With mBJ, we obtain for monoclinic S [P2_1/c, No. 14] a calculated energy band gap of 3.27 eV. When S (native sulfur, Fddd) is measured, the band gap is 2.6 eV (approximate). Calculations on rhombohedral MnBiO3 [R3m, No. 160] with optB88-vdW yield a density of states within about 0.2 eV of the Fermi energy of 0.129 states/eV per atom, a spin polarisation near the Fermi level of 98.06 % and a largest atomic spin magnetic moment of 3.595 Bohr magnetons. In experiments on MnBiO3 (monoclinic perovskite, C2), the ordered moment is 3.2 μB (for Mn, 20 K, neutron powder diffraction). Calculations on tetragonal Zn2Mn2N [P4/mmm, No. 123] with r2SCAN meta-GGA (remark: doubtful: it relaxed to a cell whose proportions differ from the given one's by over 8%) yield a magnetization M of 1.49 Bohr magnetons per atom. With SevenNet-0 (machine-learned potential), we obtain for tetragonal K3CsS2 [P-4m2, No. 115] an elastic modulus C44 of 2.12 GPa, a Poisson's ratio (Voigt–Reuss–Hill average) of 0.373, a speed of sound (longitudinal, polycrystalline) of 3.123 km/s, an aggregate shear-wave velocity V_S of 1.404 km/s and a Debye temperature from elastic constants of 140.6 K. Calculations on hexagonal Ga3Ag2Sr [P6/mmm, No. 191] with DFT (PBEsol) yield a volume per atom of 19.6 Å3/atom. Calculations on CsRbLa2O4 [P-6m2] with optB88-vdW yield a volume per atom of 20.5 Å3/atom. With DFT-LDA, we obtain for monoclinic Ti4Si3Ge [P2/m, No. 10] a density of states within about 0.2 eV of the Fermi energy of 0.547 states/eV per atom. With PET-OMat-S (machine-learned potential), we obtain for rhombohedral Ti2W3Si2C7 [R3m, No. 160] a ΔE_f of 0.16 eV/atom. Calculations on monoclinic Mo2ZnMgO8 [P2, No. 3] with DFT (PBEsol) yield a mean Mo-site bond distance (CN = 6) of 1.942 Å. Calculations on monoclinic ZnMgSr4Sb4 [Cm, No. 8] (biaxial ε_∥ = +0.75%, (001) plane) with r2SCAN meta-GGA yield an electron effective mass of 0.30 m_e. Calculations on tetragonal MnTbSb2 [P4/nmm, No. 129] with DFT (PBEsol) yield a magnetization M of 1.44 Bohr magnetons per atom. Calculations on cubic Ti3Si [Fm-3m, No. 225] with r2SCAN meta-GGA yield a volume per atom of 15.5 Å3/atom.